Calculated properties

1. W in Pm-3n, P at a vacancy trap site, the lowest of the inequivalent W sites, vacancies in equilibrium, under 1 bar each of PH3 and H2, if no compound forms: PBEsol on rescaled r2SCAN geometries (remark: not checked against measurements; beyond the dilute limit, so only a formal value) log10 of the phosphorus solubility (atoms per host atom) at 800 °C -0.8
2. MoSi2 in I4/mmm, interstitial P (P_i), under 1 bar of P2, if no compound forms: RPBE on rescaled r2SCAN geometries (remark: not checked against measurements) log10 of the phosphorus solubility (atoms per host atom) at 100 °C -68.9, log10 of the phosphorus solubility (atoms per host atom) at 400 °C -40.2, log10 of the phosphorus solubility (atoms per host atom) at 800 °C -26.8